* HgFr4Sb2 (R-3m): G0W0 with spin-orbit coupling calculated band gap 1.26 eV